Relaxed structures from a DFT study of these cases:
- an O vacancy with added N near the interface of HfO2/SiO2 on Si0.75Ge0.25(001) strained to Si
- an O vacancy near the interface of HfO2/SiO2 on Si0.75Ge0.25(001) strained to Si

They can include metastable forms and reference structures, such as a clean host or a free molecule. Learned potentials proposed many of the starting structures, and made any amorphous part.

A periodic cell (Ge22H4Hf33NO129Si100, charge +1, net moment 2 μB), relaxed in r2SCAN:
289
Lattice="10.8885 0 0 0 10.8885 0 1.0626 -0.3853 38.1647" pbc="T T T"
O 2.846 2.773 0.109
Si 4.052 3.871 0.206
O 8.318 8.142 0.156
Si 9.481 9.279 0.182
Si 1.593 1.758 0.314
Si 2.005 7.061 0.27
Si 4.079 9.399 0.262
Si 7.212 6.983 0.386
Si 7.507 1.808 0.463
Si 9.152 3.579 0.464
Ge 2.833 0.061 1.546
Si 0.254 8.147 1.493
Si 8.519 0.062 1.63
Si 5.687 2.783 1.603
Si 3.072 5.514 1.637
Ge 5.594 8.19 1.632
Ge 8.313 5.388 1.735
Ge 0.064 2.764 1.772
Si 4.302 1.385 2.922
Si 9.817 6.797 2.941
Ge 1.563 4.218 2.982
Si 1.522 9.527 2.965
Ge 7.026 9.624 2.955
Si 6.92 4.096 3.13
Si 4.336 6.814 3.103
Si 9.765 1.3 3.174
Si 5.617 0.049 4.379
Ge 2.938 2.742 4.365
Si 8.345 2.72 4.433
Si 0.199 5.51 4.439
Si 2.914 8.207 4.372
Ge 8.41 8.165 4.351
Si 0.261 -0.039 4.469
Si 5.652 5.479 4.51
Si 1.57 6.855 5.75
Si 1.59 1.372 5.8
Si 6.979 1.372 5.755
Si 4.265 4.112 5.782
Si 9.734 4.099 5.779
Si 7.044 6.835 5.815
Si 9.747 9.525 5.771
Si 4.288 9.554 5.765
Ge 8.358 0.004 7.148
Si 2.968 0.047 7.168
Si 0.212 2.737 7.162
Ge 5.613 2.722 7.157
Ge 2.908 5.483 7.172
Si 8.408 5.478 7.172
Si 5.662 8.199 7.164
Ge 11.071 8.15 7.18
Si 9.739 1.377 8.527
Ge 7.002 4.127 8.542
Si 4.324 6.824 8.542
Ge 1.574 9.572 8.541
Si 4.291 1.371 8.591
Si 1.543 4.105 8.553
Si 9.72 6.8 8.599
Si 7.009 9.534 8.565
Si 5.69 0.026 9.94
Si 11.039 0.007 9.919
Si 2.946 2.793 9.912
Ge 8.36 2.705 9.96
Si 11.09 5.446 9.953
Si 5.634 5.471 9.957
Ge 2.968 8.178 9.959
Si 8.361 8.184 9.952
Si 1.553 1.396 11.148
Si 9.699 4.119 11.299
Si 1.561 6.807 11.314
Si 6.988 6.829 11.3
Si 4.377 9.556 11.298
Si 7 1.343 11.395
Si 4.308 4.111 11.362
Si 9.698 9.548 11.352
Ge 2.959 0.103 12.534
Ge 11.05 2.655 12.575
Si 2.966 5.534 12.7
Ge 8.329 5.478 12.732
Si 11.103 8.179 12.677
Si 8.337 -0.021 12.798
Si 5.665 2.731 12.768
Ge 5.684 8.179 12.778
Ge 1.56 4.079 13.893
Si 1.643 9.584 13.887
Si 4.295 1.331 14.091
Si 9.757 1.31 14.087
Si 9.753 6.863 14.077
Si 6.966 4.11 14.174
Si 4.221 6.897 14.185
Ge 7.045 9.512 14.347
Si 0.541 0.157 15.331
Si 2.635 2.505 15.256
Si 8.692 2.974 15.343
Si 10.916 5.221 15.256
Si 3.259 8.756 15.366
Si 5.067 10.41 15.414
Si 5.816 5.762 15.515
O 1.558 1.372 15.727
Si 8.283 7.82 15.699
O 9.814 4.102 15.785
N 7.075 6.745 15.847
H 0.806 5.817 16.36
O 3.042 3.299 16.6
O 8.158 2.201 16.673
O 11.218 10.228 16.735
H 5.311 -0.047 16.819
O 2.488 8.627 16.832
O 5.006 5.36 16.875
O 9.005 8.144 17.138
Si 1.304 9.342 17.715
O 6.447 3.553 18.044
Si 7.834 2.728 18.177
Si 2.571 3.369 18.151
O 1.045 3.959 18.239
O 10.042 5.913 18.156
Si 5.275 4.644 18.292
Si 9.823 7.504 18.391
O 11.272 8.228 18.434
O 2.668 1.882 18.743
O 9.204 3.482 18.652
O 3.798 4.199 18.834
Si 10.487 4.492 18.821
O 2.005 10.248 18.85
O 7.434 1.507 19.129
O 5.922 5.575 19.449
Si 2.07 0.741 19.701
O 9.016 7.733 19.802
O 0.558 1.24 20.045
O 6.652 10.072 20.137
Si 7.517 0.545 20.415
O 10.716 4.739 20.388
O 9.113 0.251 20.595
O 2.931 0.567 21.047
Si 6.374 5.187 20.961
Si 10.379 1.019 21.214
O 7.82 4.53 21.225
Si 9.191 7.987 21.399
Hf 5.988 8.798 21.469
O 5.276 4.151 21.594
O 6.374 6.658 21.666
O 7.063 1.211 21.806
O 3.242 5.75 21.822
O 10.358 8.953 21.755
O 10.022 2.41 22.049
Hf 9.7 4.455 21.994
O 4.14 8.224 22.046
O 9.314 6.575 22.247
O 7.846 8.568 22.214
O 2.843 3.134 22.326
Si 3.88 4.357 22.349
O 1.54 7.691 22.31
O 11.034 0.275 22.498
Si 3.003 7.177 22.529
O 5.385 10.271 22.735
Hf 3.142 1.028 22.959
O 11.28 4.805 23.303
Hf 0.687 9.228 23.288
Hf 7.568 6.63 23.492
O 2.577 9.948 23.452
Hf 6.57 0.843 23.694
O 4.896 1.955 23.746
O 1.58 1.808 23.895
O 3.831 4.592 24.008
O 6.459 5 23.978
Hf 10.425 1.533 24.114
O 8.848 4.854 24.106
O 8.399 1.977 24.161
O 3.335 7.197 24.206
O 5.869 7.607 24.201
Hf 1.836 3.823 24.329
Hf 4.43 9.183 24.282
O 11.451 7.82 24.82
Hf 10.419 6.024 24.887
O 8.719 7.444 24.945
O 10.626 10.596 24.893
O 6.209 10.139 25.05
Hf 5.028 5.915 25.141
O 3.705 0.334 25.215
Hf 7.493 3.598 25.169
O 10.987 3.067 25.415
O 1.368 5.472 25.623
O 6.573 1.662 25.706
Hf 4.533 2.195 25.88
O 2.706 3.004 26.057
O 5.579 4.005 26.091
Hf 2.145 7.309 26.164
O 3.705 8.765 26.185
O 6.689 6.263 26.482
O 3.748 6.014 26.666
O 8.594 9.758 26.678
O 9.777 5.982 26.763
Hf 6.811 -0.257 26.911
Hf 8.287 7.576 26.937
Hf 10.511 10.411 26.942
O 1.444 0.767 27.009
O 1.269 9.111 27.024
O 7.985 3.746 27.064
Hf 3.01 10.466 27.055
O 9.914 1.443 27.188
Hf 0.927 2.707 27.306
O 4.679 0.882 27.511
O 6.486 8.803 27.713
Hf 6.497 4.905 28.046
O 1.927 6.889 28.227
O 9.964 7.932 28.175
O 7.255 1.119 28.349
O 10.379 3.901 28.36
Hf 8.864 2.484 28.529
O 2.228 3.778 28.477
O 4.891 3.655 28.611
Hf 3.365 5.461 28.643
O 8.013 6.157 28.706
Hf 9.944 5.844 28.898
O 5.21 6.376 29.005
O 2.76 9.703 29.018
O 10.607 10.322 29.031
Hf 0.823 8.501 29.127
Hf 5.585 1.866 29.352
O 0.912 1.854 29.51
Hf 5.757 8.314 29.539
O 7.284 3.454 29.559
O 5.394 10.464 29.812
O 3.719 1.491 30.059
O 11.052 6.929 30.274
O 9.261 1.866 30.431
Hf 2.347 2.954 30.35
O 2.892 5.103 30.537
O 7.373 8.192 30.522
Hf 10.886 0.478 30.735
Hf 3.591 10.344 30.667
O 9.523 4.65 30.895
O 4.392 8.452 31.046
O 0.917 9.35 31.04
O 5.843 2.484 31.394
Hf 7.916 3.226 31.54
O 1.937 0.843 31.762
O 1.046 3.676 31.808
Si 10.566 4.49 32.107
Si 7.698 8.396 32.089
O 3.492 3.369 32.226
O 7.065 4.913 32.228
Hf 11.15 7.854 32.277
O 9.871 0.078 32.434
O 2.379 7.2 32.417
O 9.158 7.838 32.37
O 7.445 9.944 32.464
Hf 2.499 5.172 32.599
Si 4.822 2.587 32.662
O 7.799 1.7 32.8
O 11.219 5.8 32.778
O 6.488 7.58 32.908
O 3.208 9.826 32.861
Si 8.397 0.234 33.069
Si 2.741 0.462 33.144
O 4.251 1.112 33.062
O 4.712 5.929 33.094
Hf 4.045 7.939 33.1
O 9.751 3.571 33.214
Si 6.361 5.927 33.233
O 5.431 3.312 33.998
O 11.199 8.703 34.083
O 1.918 0.768 34.468
O 2.421 5.171 34.574
O 8.253 0.045 34.699
O 7.173 5.828 34.653
Si 9.968 3.421 34.864
O 3.409 7.592 34.974
O 11.495 2.875 35.221
O 8.785 2.492 35.429
O 9.628 4.897 35.423
O 9.254 7.457 35.406
O 3.479 2.535 35.501
Si 5.105 2.788 35.514
Si 10.757 8.12 35.504
Si 1.945 1.956 35.572
Si 8.481 6.046 35.596
Si 2.431 6.428 35.579
Si 7.795 1.225 35.694
O 6.184 1.558 35.672
O 11.817 6.964 35.9
O 5.438 3.784 36.776
O 10.806 9.203 36.76
O 1.847 1.271 37.048
O 2.847 5.851 37.058
O 7.869 5.974 37.109
O 8.11 0.753 37.208
H 5.793 9.589 37.224
H 10.738 3.654 37.332
O 4.03 7.911 37.973

A periodic cell (Ge22H4Hf33NO129Si100, charge -1), relaxed in r2SCAN:
289
Lattice="10.8885 0 0 0 10.8885 0 1.0626 -0.3853 38.1647" pbc="T T T"
O 2.846 2.769 0.063
O 8.315 8.138 0.111
Si 4.05 3.868 0.223
Si 9.478 9.277 0.2
Si 1.598 1.754 0.328
Si 2.002 7.065 0.294
Si 4.073 9.393 0.279
Si 7.208 6.987 0.402
Si 7.505 1.808 0.488
Si 9.145 3.576 0.485
Ge 2.831 0.061 1.54
Si 0.247 8.145 1.497
Si 8.516 0.056 1.634
Si 5.679 2.78 1.606
Si 3.072 5.512 1.637
Ge 5.592 8.187 1.63
Ge 8.307 5.396 1.731
Ge 0.071 2.761 1.764
Si 4.298 1.381 2.938
Ge 1.562 4.217 2.998
Si 9.812 6.797 2.961
Si 1.523 9.527 2.97
Ge 7.024 9.619 2.971
Si 6.919 4.097 3.132
Si 4.339 6.811 3.109
Si 9.769 1.298 3.173
Ge 8.408 8.166 4.349
Si 5.617 0.048 4.374
Ge 2.937 2.742 4.359
Si 8.348 2.718 4.426
Si 0.206 5.515 4.434
Si 2.915 8.204 4.369
Si 0.261 -0.04 4.469
Si 5.653 5.476 4.512
Si 1.592 1.372 5.802
Si 6.979 1.374 5.756
Si 4.263 4.111 5.788
Si 9.738 4.101 5.778
Si 7.045 6.835 5.82
Si 1.57 6.859 5.758
Si 9.746 9.525 5.778
Si 4.289 9.553 5.767
Ge 8.359 0.009 7.141
Si 2.97 0.047 7.165
Si 0.213 2.737 7.158
Ge 5.616 2.724 7.151
Ge 2.91 5.487 7.165
Si 8.413 5.479 7.168
Si 5.662 8.198 7.162
Ge 11.074 8.153 7.176
Si 9.74 1.379 8.529
Ge 7.005 4.131 8.543
Si 4.324 6.826 8.547
Ge 1.577 9.574 8.546
Si 4.295 1.373 8.589
Si 1.545 4.108 8.55
Si 9.724 6.803 8.602
Si 7.011 9.536 8.562
Si 5.691 0.026 9.934
Si 11.039 0.006 9.913
Si 2.951 2.797 9.905
Si 8.361 8.187 9.949
Ge 8.364 2.712 9.952
Si 11.093 5.447 9.952
Si 5.639 5.478 9.95
Ge 2.972 8.182 9.959
Si 1.554 1.399 11.139
Si 9.7 4.123 11.303
Si 1.565 6.808 11.317
Si 6.989 6.836 11.303
Si 4.385 9.557 11.305
Si 7.006 1.345 11.384
Si 4.315 4.116 11.358
Si 9.699 9.548 11.356
Ge 2.96 0.107 12.515
Ge 11.055 2.657 12.559
Si 2.985 5.546 12.697
Ge 8.336 5.486 12.72
Si 11.096 8.169 12.678
Si 8.326 -0.024 12.794
Si 5.678 2.734 12.755
Ge 5.694 8.193 12.781
Ge 1.57 4.083 13.88
Si 1.643 9.586 13.875
Si 4.299 1.334 14.075
Si 9.756 1.313 14.078
Si 9.732 6.881 14.102
Si 6.957 4.126 14.171
Si 4.249 6.887 14.202
Ge 7.069 9.514 14.38
Si 2.643 2.505 15.223
Si 10.913 5.221 15.217
Si 0.546 0.164 15.305
Si 8.694 2.991 15.306
Si 3.272 8.758 15.335
Si 5.061 10.409 15.387
Si 5.855 5.778 15.518
O 1.569 1.374 15.719
Si 8.244 7.805 15.702
O 9.831 4.093 15.793
N 7.077 6.726 16.04
H 0.803 5.807 16.331
O 3.044 3.285 16.591
O 8.149 2.233 16.657
O 11.234 10.25 16.734
H 5.267 -0.045 16.801
O 4.998 5.293 16.846
O 2.502 8.63 16.821
O 9.031 8.185 17.123
Si 1.318 9.346 17.684
Si 2.576 3.371 18.128
O 6.442 3.53 18.131
Si 7.847 2.733 18.158
O 1.051 3.961 18.245
O 10.05 5.933 18.167
Si 5.269 4.638 18.273
Si 9.833 7.53 18.357
O 11.287 8.244 18.438
O 9.208 3.491 18.663
O 2.666 1.891 18.752
O 3.794 4.196 18.839
Si 10.492 4.503 18.795
O 2.018 10.239 18.848
O 7.501 1.485 19.111
O 5.896 5.588 19.445
Si 2.068 0.735 19.676
O 9.035 7.75 19.797
O 11.44 1.226 20.036
O 6.658 10.077 20.138
Si 7.529 0.549 20.404
O 10.718 4.737 20.378
O 9.112 0.229 20.651
Si 6.361 5.183 20.939
O 2.92 0.571 21.042
Si 10.391 1.013 21.215
O 7.811 4.539 21.234
Si 9.193 7.984 21.387
Hf 5.99 8.785 21.438
O 5.272 4.147 21.596
O 6.357 6.648 21.668
O 7.048 1.228 21.787
O 3.238 5.753 21.825
O 10.338 8.956 21.8
Hf 9.701 4.455 21.965
O 10.032 2.404 22.054
O 4.143 8.226 22.066
O 9.318 6.571 22.245
O 7.834 8.55 22.202
O 2.83 3.14 22.328
Si 3.876 4.357 22.343
O 1.54 7.696 22.316
O 11.07 0.282 22.499
Si 3.002 7.178 22.532
O 5.407 10.254 22.724
Hf 3.127 1.03 22.94
O 11.274 4.803 23.302
Hf 0.691 9.234 23.296
Hf 7.564 6.615 23.473
O 2.588 9.95 23.456
Hf 6.567 0.844 23.669
O 4.887 1.944 23.731
O 1.583 1.814 23.907
O 3.831 4.588 24.006
O 6.455 4.99 23.982
Hf 10.427 1.539 24.106
O 8.844 4.853 24.11
O 8.399 1.972 24.157
O 3.332 7.192 24.209
O 5.87 7.594 24.211
Hf 1.834 3.827 24.326
Hf 4.441 9.177 24.269
O 11.448 7.825 24.826
Hf 10.414 6.027 24.876
O 8.71 7.439 24.936
O 10.625 10.602 24.892
O 6.21 10.14 25.042
Hf 5.027 5.909 25.142
O 3.706 0.334 25.224
Hf 7.495 3.595 25.167
O 10.984 3.067 25.418
O 1.364 5.476 25.62
O 6.568 1.663 25.692
Hf 4.529 2.189 25.867
O 2.706 3.008 26.058
O 5.579 4.001 26.098
Hf 2.146 7.31 26.163
O 3.705 8.764 26.18
O 6.686 6.265 26.487
O 3.746 6.012 26.667
O 8.595 9.76 26.673
O 9.775 5.988 26.757
Hf 6.813 -0.249 26.9
Hf 8.287 7.575 26.928
Hf 10.514 10.412 26.942
O 1.447 0.767 27.009
O 1.273 9.114 27.025
O 7.986 3.747 27.062
Hf 3.015 10.466 27.054
O 9.915 1.442 27.192
Hf 0.93 2.707 27.306
O 4.683 0.89 27.51
O 6.479 8.817 27.709
Hf 6.499 4.906 28.047
O 1.932 6.895 28.227
O 9.966 7.937 28.169
O 7.256 1.126 28.341
O 10.38 3.906 28.354
Hf 8.867 2.488 28.53
O 2.228 3.785 28.475
O 4.891 3.668 28.623
Hf 3.37 5.464 28.648
O 8.015 6.161 28.704
Hf 9.947 5.848 28.897
O 5.213 6.385 29.004
O 2.765 9.71 29.022
O 10.609 10.325 29.029
Hf 0.824 8.504 29.13
Hf 5.587 1.871 29.355
O 0.914 1.86 29.505
Hf 5.754 8.325 29.538
O 7.288 3.458 29.558
O 5.4 10.482 29.819
O 3.717 1.499 30.049
O 11.055 6.93 30.266
O 9.267 1.87 30.426
Hf 2.347 2.962 30.352
O 2.892 5.106 30.536
O 7.371 8.199 30.516
Hf 10.889 0.482 30.737
Hf 3.595 10.355 30.674
O 9.527 4.655 30.887
O 4.394 8.463 31.042
O 0.91 9.352 31.04
O 5.84 2.495 31.391
Hf 7.918 3.234 31.546
O 1.937 0.846 31.755
O 1.044 3.677 31.806
Si 10.564 4.493 32.106
Si 7.7 8.396 32.085
O 3.491 3.372 32.223
O 7.062 4.921 32.219
Hf 11.153 7.859 32.294
O 9.87 0.084 32.429
O 2.381 7.203 32.411
O 9.16 7.834 32.35
O 7.452 9.943 32.46
Hf 2.5 5.174 32.612
Si 4.822 2.592 32.666
O 7.794 1.695 32.778
O 11.222 5.803 32.772
O 6.489 7.582 32.901
O 3.201 9.828 32.854
O 4.251 1.107 33.034
Si 8.397 0.237 33.073
Si 2.738 0.466 33.143
O 4.714 5.934 33.088
Hf 4.042 7.941 33.111
O 9.742 3.576 33.204
Si 6.363 5.929 33.236
O 5.432 3.311 33.997
O 11.184 8.715 34.081
O 1.913 0.772 34.459
O 2.429 5.182 34.572
O 7.175 5.83 34.648
O 8.249 0.053 34.695
Si 9.966 3.425 34.868
O 3.404 7.594 34.965
O 11.496 2.877 35.197
O 8.773 2.495 35.401
O 9.626 4.906 35.404
O 9.247 7.461 35.382
O 3.476 2.537 35.467
Si 5.103 2.79 35.527
Si 10.746 8.13 35.515
Si 1.944 1.956 35.581
Si 8.477 6.053 35.609
Si 2.428 6.433 35.596
Si 7.793 1.228 35.709
O 6.18 1.554 35.654
O 11.807 6.962 35.865
O 5.441 3.786 36.774
O 10.811 9.204 36.761
O 1.852 1.267 37.041
O 2.836 5.862 37.063
O 7.865 5.978 37.108
O 8.118 0.765 37.209
H 5.787 9.58 37.235
H 10.7 3.621 37.326
O 4.024 7.909 37.959

A periodic cell (Ge22H4Hf33NO129Si100, charge -1), relaxed in r2SCAN:
289
Lattice="10.8885 0 0 0 10.8885 0 1.0626 -0.3853 38.1647" pbc="T T T"
O 2.841 2.75 0.063
O 8.309 8.118 0.111
Si 4.045 3.848 0.227
Si 9.472 9.256 0.205
Si 1.593 1.734 0.328
Si 1.993 7.041 0.299
Si 4.066 9.369 0.273
Si 7.201 6.967 0.402
Si 7.499 1.783 0.488
Si 9.14 3.55 0.481
Ge 2.824 0.037 1.532
Si 0.238 8.12 1.498
Si 8.507 0.031 1.637
Si 5.672 2.752 1.603
Si 3.064 5.488 1.64
Ge 5.583 8.164 1.626
Ge 8.301 5.37 1.721
Ge 0.064 2.736 1.762
Si 4.29 1.353 2.931
Ge 1.553 4.19 2.997
Si 9.803 6.767 2.956
Si 1.518 9.503 2.962
Ge 7.014 9.592 2.97
Si 6.916 4.068 3.121
Si 4.332 6.788 3.107
Si 9.764 1.273 3.17
Ge 8.395 8.131 4.342
Si 5.605 0.019 4.368
Ge 2.928 2.711 4.351
Si 8.341 2.691 4.42
Si 0.194 5.486 4.431
Si 2.904 8.18 4.364
Si 5.651 5.445 4.498
Si 0.255 10.819 4.46
Si 6.969 1.347 5.744
Si 1.556 6.835 5.749
Si 1.585 1.341 5.795
Si 4.258 4.083 5.769
Si 9.728 4.07 5.775
Si 7.036 6.793 5.816
Si 4.277 9.526 5.764
Si 9.736 9.492 5.76
Ge 8.348 -0.028 7.116
Si 0.207 2.705 7.148
Ge 5.605 2.697 7.134
Ge 2.903 5.458 7.14
Si 5.641 8.152 7.146
Si 2.957 0.018 7.165
Si 8.407 5.444 7.172
Ge 11.056 8.126 7.167
Si 9.732 1.334 8.504
Si 1.55 4.081 8.527
Ge 6.988 4.094 8.539
Si 4.293 6.794 8.541
Ge 1.555 9.543 8.542
Si 7.004 9.483 8.522
Si 4.287 1.353 8.577
Si 9.722 6.771 8.604
Si 5.683 -0.034 9.875
Si 11.019 -0.027 9.911
Ge 8.358 2.655 9.922
Si 2.944 2.782 9.899
Si 5.612 5.447 9.934
Si 11.122 5.423 9.937
Si 8.339 8.15 9.938
Ge 2.927 8.14 9.963
Si 1.54 1.379 11.118
Si 9.716 4.082 11.227
Si 7.008 1.243 11.325
Si 6.954 6.803 11.285
Si 4.353 9.54 11.256
Si 4.307 4.097 11.366
Si 1.554 6.77 11.381
Si 9.68 9.499 11.355
Ge 2.942 0.084 12.487
Ge 11.05 2.651 12.53
Si 5.684 2.63 12.643
Ge 8.315 5.393 12.614
Si 11.024 8.12 12.73
Ge 5.634 8.18 12.732
Si 8.322 -0.076 12.802
Si 3.017 5.537 12.77
Si 1.597 9.585 13.845
Ge 1.532 4.087 13.88
Si 4.28 1.34 14.024
Si 9.787 1.27 14.041
Si 7.067 3.907 14.026
Si 9.573 6.792 14.098
Si 4.216 7.005 14.269
Ge 6.979 9.473 14.352
Si 0.554 0.19 15.247
Si 2.644 2.519 15.198
N 6.109 4.597 15.168
Si 10.847 5.202 15.213
Si 8.736 2.895 15.288
Si 3.177 8.83 15.349
Si 5.009 10.44 15.374
Si 7.918 7.606 15.65
O 1.596 1.367 15.719
Si 5.885 6.128 15.681
O 9.812 4.049 15.816
H 0.734 5.836 16.303
O 3.077 3.314 16.549
O 8.102 2.239 16.659
O 11.11 10.305 16.665
H 5.272 0.002 16.773
O 2.381 8.694 16.828
O 5.284 6.072 17.225
O 8.633 7.881 17.157
Si 1.168 9.417 17.649
Si 7.822 2.825 18.135
Si 2.642 3.437 18.092
O 6.526 3.794 18.069
O 1.104 4.008 18.238
O 10.045 5.911 18.19
Si 5.36 4.896 18.319
Si 9.669 7.477 18.34
O 11.046 8.333 18.318
O 9.246 3.467 18.653
O 3.866 4.336 18.701
O 2.728 1.974 18.778
Si 10.524 4.485 18.801
O 1.849 10.332 18.817
O 7.357 1.637 19.135
O 5.913 5.656 19.638
Si 2.048 0.817 19.659
O 8.943 7.708 19.818
O 0.572 1.384 20.07
O 6.675 10.135 20.146
Si 7.507 0.641 20.385
O 10.736 4.721 20.387
O 9.111 0.361 20.553
O 2.903 0.583 21.019
Si 6.39 5.19 21.088
Si 10.382 1.091 21.207
O 7.841 4.54 21.324
Si 9.19 7.996 21.393
Hf 6.027 8.819 21.445
O 5.303 4.128 21.694
O 10.374 8.958 21.715
O 7.066 1.263 21.809
O 3.28 5.761 21.848
O 6.393 6.666 21.801
Hf 9.742 4.498 21.998
O 10.034 2.449 22.101
O 4.185 8.238 22.087
O 7.862 8.6 22.228
O 2.833 3.157 22.348
O 9.334 6.607 22.288
O 1.577 7.713 22.297
Si 3.888 4.364 22.393
O 11.014 0.292 22.479
Si 3.035 7.192 22.543
O 5.428 10.271 22.727
Hf 3.129 1.039 22.924
O 11.303 4.844 23.33
Hf 0.696 9.242 23.26
O 2.585 9.968 23.439
Hf 7.59 6.651 23.55
Hf 6.58 0.866 23.683
O 4.886 1.948 23.739
O 1.582 1.81 23.898
O 3.832 4.594 24.05
O 6.476 5.011 24.02
Hf 10.428 1.54 24.115
O 8.406 1.986 24.183
O 8.866 4.885 24.16
O 3.351 7.206 24.219
Hf 1.835 3.827 24.35
O 5.889 7.62 24.287
Hf 4.456 9.194 24.281
O 11.482 7.837 24.806
Hf 10.436 6.051 24.914
O 10.633 10.596 24.888
O 8.752 7.486 24.989
O 6.222 10.161 25.049
O 3.712 0.333 25.228
Hf 7.509 3.611 25.194
Hf 5.041 5.923 25.174
O 10.995 3.071 25.425
O 6.572 1.679 25.706
O 1.379 5.484 25.653
Hf 4.535 2.197 25.868
O 2.709 3.005 26.073
O 5.586 4.008 26.125
Hf 2.16 7.325 26.172
O 3.715 8.778 26.19
O 6.711 6.263 26.511
O 3.759 6.031 26.688
O 8.6 9.777 26.7
O 9.796 6 26.792
Hf 6.814 -0.24 26.913
Hf 10.523 10.421 26.943
O 1.45 0.772 27.011
Hf 8.296 7.591 26.971
O 1.275 9.116 27.032
O 7.997 3.754 27.088
Hf 3.021 10.476 27.062
O 9.92 1.451 27.195
Hf 0.935 2.712 27.321
O 4.687 0.898 27.515
O 6.484 8.822 27.719
Hf 6.508 4.91 28.075
O 1.944 6.909 28.239
O 9.963 7.948 28.204
O 7.26 1.131 28.354
O 10.388 3.905 28.371
Hf 8.875 2.487 28.544
O 2.233 3.793 28.483
O 4.895 3.678 28.649
Hf 3.374 5.473 28.663
O 8.023 6.162 28.735
Hf 9.955 5.846 28.922
O 5.219 6.391 29.02
O 2.769 9.718 29.029
O 10.622 10.334 29.032
Hf 0.831 8.508 29.141
Hf 5.59 1.877 29.366
O 0.921 1.863 29.509
Hf 5.754 8.331 29.549
O 7.296 3.457 29.573
O 5.403 10.485 29.826
O 3.72 1.502 30.056
O 11.072 6.928 30.28
O 9.275 1.871 30.439
Hf 2.353 2.967 30.358
O 2.892 5.111 30.547
O 7.374 8.201 30.521
Hf 10.896 0.482 30.744
Hf 3.598 10.358 30.683
O 9.533 4.655 30.9
O 0.913 9.353 31.049
O 4.394 8.466 31.052
O 5.846 2.489 31.401
Hf 7.924 3.23 31.559
O 1.941 0.844 31.76
O 1.048 3.674 31.815
Si 10.569 4.49 32.118
Si 7.702 8.392 32.09
O 3.497 3.371 32.227
O 7.061 4.918 32.221
Hf 11.156 7.857 32.301
O 9.874 0.077 32.433
O 2.382 7.202 32.422
O 9.162 7.829 32.354
O 7.453 9.939 32.464
Hf 2.504 5.172 32.62
Si 4.824 2.588 32.673
O 7.799 1.689 32.788
O 11.225 5.8 32.785
O 6.491 7.578 32.905
O 3.201 9.825 32.864
O 4.251 1.104 33.039
Si 8.401 0.23 33.077
Si 2.738 0.463 33.15
O 4.713 5.932 33.092
Hf 4.042 7.939 33.122
O 9.742 3.571 33.212
Si 6.363 5.925 33.238
O 5.433 3.307 34.004
O 11.184 8.711 34.09
O 1.908 0.766 34.462
O 2.432 5.17 34.579
O 7.174 5.822 34.648
O 8.253 0.041 34.698
Si 9.965 3.415 34.876
O 3.405 7.583 34.975
O 11.495 2.871 35.201
O 8.773 2.484 35.408
O 9.623 4.895 35.412
O 9.246 7.45 35.385
O 3.475 2.526 35.47
Si 5.103 2.78 35.532
Si 10.745 8.12 35.52
Si 1.943 1.948 35.585
Si 8.475 6.043 35.611
Si 2.427 6.42 35.603
Si 7.792 1.215 35.71
O 6.18 1.543 35.655
O 11.806 6.951 35.867
O 5.439 3.772 36.78
O 10.807 9.19 36.768
O 1.847 1.253 37.041
O 2.828 5.838 37.067
O 7.855 5.965 37.106
O 8.115 0.743 37.208
H 5.779 9.55 37.225
H 10.697 3.59 37.322
O 4.014 7.884 37.961
